formula & space group & case & functional & remark & result \\
\hline
amorphous mixed oxide of indium, gallium and zinc in the atomic proportions 1:3:6 & - & O atom (bonded to 1 Ga and 2 Zn; to 1 Ga and 3 Zn without the defect; 3.41 Å from the defect) at interstitial H (charge +1; as a hydroxyl; nearest metals Zn at 2.4 Å, Zn at 2.4 Å, Zn at 2.6 Å, Ga at 2.8 Å and Zn at 2.8 Å) & HSE06 on r2SCAN geometries & such values missed their lab check; a learned potential made the glass; includes a lasting rearrangement of the glass; the sign means little, as η is near 1 & ¹⁷O quadrupolar coupling constant C_Q 4.93 MHz \\
(In + Sb)-doped rutile TiO₂ (16-f.u. cell, Ti sites substituted with 1 In and 1 Sb) & - & most stable of the configurations tested, unstressed, monoclinic Cm, axes as in ideal rutile with a ≤ b & PBEsol & not checked against measurements; the rutile cell can't hold a distortion that may lower it & lattice parameter a 4.623 angstrom; b-axis length 4.623 angstrom; c 2.977 angstrom; cell volume per formula unit 31.82 Å^3; maximum lattice angle deviation from 90° 0.1 ° \\
product complex of the gas-phase abstraction Ir(EtCp)(CO)2 + O → Ir(cyclo[C(CHCH3)CHCHCHCH])(CO)2 + OH & - & spin multiplicity 3 & PW6B95-D3(BJ)//ωB97X-D3(BJ) & not checked against measurements & H_rel (298 K, separated reactants as zero) -122.8 kJ/mol \\
α-Al2O3 & R-3c & interstitial P, charge -1 & PBEsol & - & d(P–O) to the closest O atom 1.65 angstrom; P–O stretching force constant for the nearest O atom 25.7 eV/Å²; d(P–Al) to the closest Al atom 2.10 angstrom; P–Al stretching force constant for the nearest Al atom 20.2 eV/Å²; P–Al distance to the 2nd nearest Al atom 2.21 angstrom; P–Al stretching force constant for the 2nd nearest Al atom 10.3 eV/Å² \\